- monoclinic TaNO (C2/m, no. 12), under uniaxial strain of +1.6% in the [100] direction, other dimensions fixed: RPBE (remark: doubtful) hole mass (harmonic mean over directions) 1.188 m_e
- monoclinic ordered GeS0.5Se0.5 (P2_1/m, no. 11): rev-vdW-DF2 hole mass (harmonic mean over directions) 0.480 m_e